Calculated properties

Formula & Space group & System & Functional & Remark & Result \\
\hline
elementary step (CH3)3CNH2* → CH3C(CH2)(CH3)NH2* + H* on Ru(0001) precovered with 1.9 cyclopentadienyl groups per nm² & - & surface cell area 1.59 nm² & r2SCAN+rVV10//rev-vdW-DF2 & the same calculation in rev-vdW-DF2 missed its lab check on clean surfaces' barriers; any barrier to entering the layer is left out & apparent activation energy relative to the gas-phase reactant -0.61 eV \\
amorphous In-Ga-Zn oxide (In:Ga:Zn = 5:1:6) & - & In atom (bonded to 5 O and 1 H; to 5 O without the defect; 1.86 Å from the defect) at an O vacancy holding two H (charge 0; as two H on metals; the missing O was bonded to 4 Zn; nearest metals Zn at 1.9 Å, Zn at 1.9 Å, Zn at 1.9 Å, Zn at 2.2 Å and Ga at 3.5 Å) & HSE06 on r2SCAN geometries & such values missed their lab check, which had only other elements; a learned potential made the glass & ¹¹⁵In NMR quadrupolar coupling parameter C_Q -236 MHz \\
cubic Ta (tantalum) & Im-3m, #229 & vacancy-mediated migration of Fe, substituting for Ta, as a complex with a vacant Ta site & RPBE on r2SCAN geometries & not checked against measurements & migration barrier in all three dimensions 1.38 eV; energy of the highest solute–vacancy exchange transition state above the lowest-energy solute–vacancy pair 1.38 eV; vacancy–solute binding energy, positive for attraction 0.35 eV \\
amorphous Ga2O3 & - & O atom (neighbours Ga at 1.86 Å (which has 4 O), Ga at 1.86 Å (4 O), Ga at 1.93 Å (4 O)), defect-free, quenched sample 6, 1 eV broadening, energy scale calibrated to ZnO's measured peak & r2SCAN with half a core hole & such values missed their lab check; a learned potential made the glass & O K-edge XANES onset energy at σ = 0.25 Mb 533.53 eV; absorption-weighted mean photon energy ⟨E⟩ at the O K edge from 528 to 548 eV 539.39 eV; O K-edge XANES peak energy (peak 1 of 2) 535.2 eV; O K-edge photoabsorption peak location (no. 2 of 2) 538.2 eV \\
amorphous In-Ga oxide (In:Ga = 1:1) & - & Ga atom (with a share of the trapped electrons; neighbours O at 1.89, 1.91 and 1.93 Å; nearest metal Ga at 2.58 Å; 1.56 Å from the defect) at an O vacancy holding one H (charge -1; as H on metal; the missing O was bonded to 1 In and 2 Ga; nearest metals Ga at 1.6 Å, Ga at 1.6 Å, In at 2.3 Å, In at 3.4 Å and Ga at 3.6 Å) & DFT-r2SCAN & such values missed their lab check; a learned potential made the glass; metals trap two of the electrons, and in HSE06 such forms are almost never as stable as charge +1 & gallium-71 quadrupolar coupling C_Q 25.2 MHz; EFG tensor asymmetry 0.57 \\
sphalerite-type GaN with Li and Hf occupying 8.33% and 16.7% of the cation sublattice, respectively & - & 0 GPa, Ga36Hf8Li4N48 quasirandom supercell, single configuration & HSE06 on r2SCAN+rVV10 geometries & not checked against measurements & energy above the wurtzite phase 87.8 meV per formula unit \\
orthorhombic HfO2 (hafnium oxide) & Pca2_1, #29 & La substituting for Hf complexed with the O vacancy, charge-state-specific ground-state geometry & DFT-HSE06 & not checked against measurements & relaxation volume in charge state -1 with the Fermi level at the valence band maximum 9.9 Å³; V_rel (q = -1, EF = CBM) 8.5 Å³; ∂E^f/∂ε_biax, (001) plane, tensile ε > 0, q = -1, EF = VBM -184 meV/%; dE_f/dε (uniaxial stress ∥ [100], tensile ε > 0, q = -1, EF = E_VBM) -32 meV/% \\
bond scission in adsorbed CH3N yielding CH3* + N* on the Ni/Si termination of NiSi(010) (Miller indices for b < a < c) & - & - & r2SCAN+rVV10//rev-vdW-DF2 & not checked against measurements & reaction energy relative to isolated adsorbed species, without coadsorbate interactions -0.58 eV \\